{"formula": "TaNbSe", "sg": "P4/nmm", "xc": "r2SCAN, from the Fermi surface", "⟨ωp⟩ [eV]": 3.10}
{"formula": "TaTe3", "sg": "P2_1/m", "xc": "r2SCAN", "√⟨v_F²⟩ [10⁵ m/s]": 6.87, "difference between the maximum and minimum plasma frequencies (r2SCAN) [eV]": 4.45}
{"formula": "P2S", "sg": "Cmcm", "xc": "HSE06+D3", "mean atomic volume [Å3/atom]": 20.6}
{"formula": "RbIr4Si3", "sg": "P4/mmm", "xc": "PBEsol", "ρ(300 K) [uOhm cm]": 12.8}